| crystal | symmetry | lab value | method | result |
|---|---|---|---|---|
| simple cubic Bi | - | Bi (rhombohedral, R-3m): density = 9.78 g/cm³ (293 K) | PBEsol | density 10.42 g/cm^3; average nearest-neighbor distance ⟨d_NN⟩ 3.218 Å; length of lattice vector a 3.218 Å; ⟨d⟩ from the Bi site to its 6 NNs 3.218 Å |
| ordered Nb0.25Ta0.75Si | Pmm2 | - | PBE | density 9.660 g/cm^3; average nearest-neighbor distance ⟨d_NN⟩ 2.668 Å; length of lattice vector a 3.251 Å; unit-cell parameter b 7.999 Å; cell parameter along the c axis 4.945 Å; ⟨d⟩ from the Nb site to its 10 NNs 2.785 Å |